{"compound": "AlGa2N2Sb", "space_group": "Cm, monoclinic", "method": "GGA-PBEsol", "average distance from the Sb site to its 4 nearest neighbors [Å]": 2.793}
{"compound": "In2AlSbAs2", "space_group": "Cm", "method": "r²SCAN", "average distance from the Sb site to its 4 nearest neighbors [Å]": 2.762}
{"compound": "GaInNSb", "space_group": "Pm, monoclinic", "method": "GGA-PBEsol", "average distance from the Sb site to its 4 nearest neighbors [Å]": 3.049}
{"compound": "Ga2AlSbO7", "space_group": "Cm, monoclinic", "method": "r²SCAN", "average distance from the Sb site to its 4 nearest neighbors [Å]": 1.854}
{"compound": "AlGaInSb3", "space_group": "Cm, monoclinic", "method": "r²SCAN", "average distance from the Sb site to its 4 nearest neighbors [Å]": 2.725}
{"compound": "Ga2InSbAs2", "space_group": "Cm, monoclinic", "method": "r²SCAN", "average distance from the Sb site to its 4 nearest neighbors [Å]": 2.682}
{"compound": "GaAlIn2N3Sb", "space_group": "Cm, monoclinic", "method": "r²SCAN", "average distance from the Sb site to its 4 nearest neighbors [Å]": 2.737}
{"compound": "SbNO", "space_group": "Cc", "method": "r²SCAN", "average distance from the Sb site to its 4 nearest neighbors [Å]": 1.940}